DFT results

Task: estimate the r2SCAN+D3(BJ) result for TlGaS2 [P3m1].
Answer: ΔE_f -0.49 eV per atom

Task: estimate the r2SCAN result for Cu3AgBr4 [P-43m].
Answer: ΔE_f -0.44 eV per atom